Calculated properties

SnGe3(0 1 0) surface (Imm2), hydrogen-terminated film, 13.7 Å thick; PBEsol; mean density of states in a window of roughly ±0.2 eV centred on E_F: 0.029 states/eV per atom
In4Se5S3 (Cm); r²SCAN+D3(BJ) (remark: doubtful); mean electronic dielectric constant ε_∞: 8.244; mean long-wavelength refractive index: 2.871
SrSbS2I(1 1 0) surface (P2_1/m), slab thickness = 16.8 Å; HSE06 (remark: doubtful: the cells may differ in a second way, such as a distortion that only some of them made, so their differences needn't come from the stated change); computed band gap: 2.65 eV
YbBi2O4Cl (P4/mmm), neutral oxygen vacancy, supercell of 32 atoms; optPBE-vdW (remark: doubtful: the average over energy may be far from the value at the Fermi level itself, and can even change the other way); mean density of states in a window of roughly ±0.4 eV centred on E_F: 0.522 states/eV per atom
CaIn3Bi2(1 0 0) surface (C2/c), slab thickness = 10.6 Å; r²SCAN; mean nearest-neighbour distance: 3.116 Å; film thickness measured between the outermost atomic centers: 8.889 Å; minimum distance between any two atoms: 3.039 Å
USiS (P4/nmm), vanadium on the uranium site, 1 of 8 replaced; PBEsol; lattice constant a: 3.659 Å; lattice constant c: 7.895 Å; ⟨d⟩ from the doped site to its 9 NNs: 2.676 Å; lattice volume change on a per-atom basis: -2.028 %
K2LiAlH6 (Fm-3m), Zn substituting for Li, 1 in 4; HSE06; computed max. energy gap near E_F: 2.398 eV; computed energy gap between occupied and unoccupied states: 0.000 eV
ScPd5Ag2, (100) film, about 8 Å thick ({110} on the underlying tetragonal axes), with Cu for the outermost Ag; PBEsol; mean nearest-neighbour distance: 2.667 Å; thickness excluding van der Waals radii: 5.840 Å; nearest-neighbour distance from a substitution site to the rest of the slab: 2.627 Å
B6PAs3Sb2 (P3m1), neutral As vacancy (site 3 of 3), 48-atom cell; HSE06; computed energy gap between occupied and unoccupied states: 0.000 eV
Sb7As (Fmm2); revTPSS (remark: doubtful); mean density of states in a window of roughly ±0.4 eV centred on E_F: 0.185 states/eV per atom
NaSbSe2 (C2/m); TASK; median energy of optical excitations: 4.134 eV
CoCu2 (P-6m2), (11-20) surface, 6.2 Å film; HSE06; work function Φ: 4.22 eV
Bi2Sb2Se3Te3, As substituting for Se (3-fold site) in a sheet, 1 in 6; HSE06; computed max. energy gap near E_F: 0.761 eV; computed energy gap between occupied and unoccupied states: 0.000 eV
ZrZnInAl (Pmmm), Ag substituting for In, 1 in 8; HSE06; substitution energy E_sub: -0.01 eV
TiCoPtGa (I-4m2); PET-OMat-S (machine-learned potential); formation energy from the elements: -0.66 eV atom⁻¹
Hf3VN4 (R-3m), niobium on the hafnium site (site 1 of 3), Nb doping level: 5.56%; HSE06 (remark: doubtful: the cells may differ in a second way, such as a distortion that only some of them made, so their differences needn't come from the stated change); mean density of states in a window of roughly ±0.4 eV centred on E_F: 0.262 states/eV per atom
Pt2Ag3(1 0 1) surface (I4/mmm), slab thickness = 5.5 Å; HSE12; work function Φ: 4.64 eV
ScHfPt6 (P4/mmm); r²SCAN; mean density of states in a window of roughly ±0.4 eV centred on E_F: 0.440 states/eV per atom
Pt5S3Se6Te (P3m1), neutral sulfur self-interstitial, supercell of 45 atoms; HISS; mean density of states in a window of roughly ±0.4 eV centred on E_F: 0.147 states/eV per atom
ZrNiAuAl, (10-10) film, about 11 Å thick; PBEsol; lattice constant a: 4.249 Å; unit cell dimension b: 8.300 Å; mean nearest-neighbour distance: 2.526 Å; thickness excluding van der Waals radii: 9.795 Å
Ru2B3 (P63/mmc), P substituting for B (6-fold site), 1 in 24; PBEsol; substitution energy E_sub: 0.87 eV
Sr2RuH6 (Fm-3m); LDA; formation energy from the elements: -0.75 eV atom⁻¹
TaSe2 (P-6m2); r²SCAN+rVV10; mean density of states in a window of roughly ±0.4 eV centred on E_F: 0.625 states/eV per atom
Co3PtNi2 (P3m1), (11-20) surface, 3.8 Å film; PBEsol; mean density of states in a window of roughly ±0.2 eV centred on E_F: 1.400 states/eV per atom; electron spin polarization in an energy window around E_F: -68.08 %; maximum spin magnetic moment on a single atom: 2.013 μB
CdCo2F6(11-20) surface (P-31m), slab thickness = 10.3 Å; r²SCAN; surface energy: 0.67 J m-2
Co3Pt4Ni (I4/mmm); AM05; mean density of states in a window of roughly ±0.2 eV centred on E_F: 1.195 states/eV per atom; electron spin polarization in an energy window around E_F: -62.30 %; maximum spin magnetic moment on a single atom: 1.881 μB
TaNbV2N4 (P-6m2), ruthenium on the tantalum site, 1 of 4 replaced; PBEsol; mean density of states in a window of roughly ±0.4 eV centred on E_F: 0.370 states/eV per atom
HfIn2(0 1 0) surface (Cmmm), slab thickness = 20.2 Å; r²SCAN; mean density of states in a window of roughly ±0.2 eV centred on E_F: 0.341 states/eV per atom
CuAuO2(10-10) surface (P6_3/mmc), slab thickness = 7.7 Å; optPBE-vdW (remark: doubtful: it includes the strain energy of another functional's geometry); surface energy: 0.29 J m-2
Ba4AgIn(1 0 1) surface (P4/mmm), slab thickness = 15.9 Å; HSE06; mean density of states in a window of roughly ±0.2 eV centred on E_F: 0.912 states/eV per atom
Mn11Si5 (Pm-3m); AM05 (remark: doubtful); mean density of states in a window of roughly ±0.4 eV centred on E_F: 1.024 states/eV per atom; electron spin polarization in an energy window around E_F: 53.79 %; maximum spin magnetic moment on a single atom: 2.218 μB
La2Cu2Ga (P4/mbm), indium on the gallium site, 1 of 6 replaced; PBEsol; substitution energy E_sub: -0.16 eV